First-principles data

With r2SCAN+rVV10, we obtain for a surface Ru atom (bonded to 6 Al and 4 Ru, and to 2 C of the adsorbate; 0.2 Å above the adsorbate-free surface's top heavy atom) beside intact adsorbed NiCp2 on bare RuAl(110) (coverage 1.00 per nm²) (remark: partly dissociated, with a bond stretched by over 18%) a shortest bond length Ru-Al of 2.55 Å, a longest bond length Ru-Al of 2.72 Å, a shortest bond length Ru-Ru of 2.91 Å, a longest bond length Ru-Ru of 3.15 Å, a shortest bond length Ru-C (to the adsorbate) of 2.26 Å and a longest bond length Ru-C (to the adsorbate) of 2.34 Å.